First-principles data

[optB88-vdW] CuAuSn (I4/mmm), +4.5% uniaxial strain along [110] (remark: doubtful): energy relative to the unstrained cell = 6.103 meV/atom
[SevenNet-l3i5 (machine-learned potential)] Ba2MgIn3 (Cm), -0.75% biaxial strain in the (001) plane: energy relative to the unstrained cell = 0.594 meV/atom, mean in-plane stress, positive in tension = -0.378 GPa
[DFT-r2SCAN] InGa5As6 (P31m), +3% uniaxial strain along [11-20], other dimensions held: energy relative to the unstrained cell = 8.365 meV/atom, uniaxial stress, positive in tension = 3.691 GPa
[DFT-r2SCAN] zinc-blende Si0.5Ge0.5, +2.25% uniaxial strain along [110]: energy relative to the unstrained cell = 5.133 meV/atom, uniaxial stress, positive in tension = 3.384 GPa
[DFT-r2SCAN] Ga4AlP4Sb (Imm2), -3% biaxial strain in the (001) plane: energy relative to the unstrained cell = 17.57 meV/atom, mean in-plane stress, positive in tension = -4.464 GPa
[DFT-PBEsol] SrCaZnAs2 (Cmc2_1), +0.8% biaxial strain in the (100) plane: energy relative to the unstrained cell = 0.836 meV/atom, mean in-plane stress, positive in tension = 0.684 GPa
[SevenNet-0 (machine-learned potential)] B19 WIr (Pmma), -1.5% biaxial strain in the (010) plane: energy relative to the unstrained cell = 8.588 meV/atom, mean in-plane stress, positive in tension = -5.679 GPa
[optB88-vdW] PdSe2 (palladium diselenide) (P2_1/c), +2% biaxial strain in the (001) plane, other dimensions held: energy relative to the unstrained cell = 5.793 meV/atom, mean in-plane stress, positive in tension = 1.952 GPa